Computed values

Calculations on a neutral Au vacancy (site 3 of 5) in Au12AgZn3 [P4/mmm] (32-atom cell, from the pure elements) with r2SCAN+SOC (remark: doubtful: it includes the strain energy of another functional's geometry) yield an E_f of 0.50 eV.
With AM05, we obtain for a Ni_Cu^0 center in Al8Cu2Ni3Rh3 [P4/mmm] (32-atom cell, μ_i = μ_i(pure element)) (remark: doubtful: it includes the strain energy of another functional's geometry) an E_f of -0.86 eV.
Calculations on a Rb_i^0 center in rubidium carbodiimide (Rb2CN2) [C2/m] (35-atom cell, μ_i = μ_i(pure element)) with optB88-vdW (remark: doubtful: it includes the strain energy of another functional's geometry) yield an E_f of 3.13 eV.
With r2SCAN+SOC, we obtain for a neutral P vacancy (next to 2 Al and 2 Ga) in InGa2Al2P5 [I-4m2] (30-atom cell, from the pure elements) (remark: doubtful: it includes the strain energy of another functional's geometry) an E_f of 4.27 eV.
Calculations on an Al_P^0 center (next to 2 Al and 2 B) in Al3B2GaP6 [C2] (36-atom cell, μ_i = μ_i(pure element)) with LDA (remark: doubtful: it includes the strain energy of another functional's geometry) yield an E_f of 2.18 eV.
With r2SCAN, we obtain for a neutral Cs vacancy in CsRbLa2O4 [P-6m2] (32-atom cell, from the pure elements) an E_f of 3.15 eV.
With r2SCAN, we obtain for a neutral N vacancy (next to 2 Sc and 4 Y) in YScN2 [Pmmm] (24-atom cell, from the pure elements) an E_f of 3.96 eV.
With HSE06, we obtain for a V_Ca^0 center (site 2 of 2) in CaSb [P-62m] (Sb-rich environment, 36 atoms per supercell) (remark: doubtful: it includes the strain energy of another functional's geometry) an E_f of 1.76 eV.
With HSE06, we obtain for a Ca_i^0 center in AlCa2Rh3Si4 [P-4m2] (30-atom cell, μ_i = μ_i(pure element)) (remark: doubtful: it includes the strain energy of another functional's geometry) an E_f of 2.85 eV.
Calculations on a V_Al^0 center (site 2 of 2) in AlAs3GaIn [C2] (36-atom cell, μ_i = μ_i(pure element)) with r2SCAN+D3(BJ) yield an E_f of 4.10 eV.
With MACE-MPA-0 (machine-learned potential), we obtain for a V_Pd^0 center in Cu3Pd3Pt [R-3] (28-atom cell, μ_i = μ_i(pure element)) an E_f of 1.31 eV.
Calculations on a neutral Cu vacancy (next to 4 Al, 2 Cu and 2 V) in VCu5Al2 [Pmmm] (32-atom cell, from the pure elements) with PBEsol yield an E_f of 0.91 eV.
With PBEsol, we obtain for a Ni_Zn^0 center in Al4HfNi2Zn [I4/mmm] (32-atom cell, μ_i = μ_i(pure element)) an E_f of 0.30 eV.
Calculations on an In_i^0 center in In3PSb2 [P-3m1] (24-atom cell, μ_i = μ_i(pure element)) with HSE06 (remark: doubtful: it includes the strain energy of another functional's geometry) yield an E_f of 1.08 eV.
Calculations on a V_Al^0 center (next to 8 Ag and 4 Al) in Ag4Al3Cu [P2/m] (32-atom cell, μ_i = μ_i(pure element)) with PET-OMAD-S (machine-learned potential) yield an E_f of 0.59 eV.
With HSE06, we obtain for a V_W^0 center (next to 6 Mo and 2 Nb) in Mo5NbW6 [Immm] (24-atom cell, μ_i = μ_i(pure element)) (remark: doubtful: it includes the strain energy of another functional's geometry) an E_f of 3.91 eV.
Calculations on a N_i^0 center in Cr2O8Sr3 [R-3m] (26-atom cell, μ_i = μ_i(pure element)) with r2SCAN+rVV10 (remark: doubtful: it includes the strain energy of another functional's geometry) yield an E_f of 6.72 eV.
Calculations on a neutral Ga vacancy (site 2 of 3) in Ga3Al3N5As [P3m1] (48-atom cell, from the pure elements) with SevenNet-0 (machine-learned potential) yield an E_f of 2.14 eV.
Calculations on an O_i^0 center in AsFr3 [P6_3/mmc] (24-atom cell, μ_i = μ_i(pure element)) with PBEsol yield an E_f of -1.72 eV.
Calculations on a neutral N interstitial in NbIrCo4 [F-43m] (24-atom cell, from the pure elements) with PET-OMat-S (machine-learned potential) yield an E_f of 1.07 eV.
With r2SCAN+SOC, we obtain for a C_i^0 center in AgSn2 [I4/mmm] (Ag-rich environment, 27 atoms per supercell) an E_f of 3.17 eV.
With r2SCAN+D3(BJ)-ATM, we obtain for a H_i^0 center in As3In4P [Pm] (32-atom cell, μ_i = μ_i(pure element)) (remark: doubtful) an E_f of 1.45 eV.
With PBEsol, we obtain for a Li_i^0 center in AlAs2Ga3N2 [Pm] (32-atom cell, μ_i = μ_i(pure element)) (remark: doubtful: a reported test of magnetic order or of stability may not show what is said of it) an E_f of -0.68 eV.
With r2SCAN+rVV10, we obtain for a N_i^0 center in Te2Y [P4/nmm] (Y-rich environment, 24 atoms per supercell) (remark: doubtful) an E_f of 3.79 eV.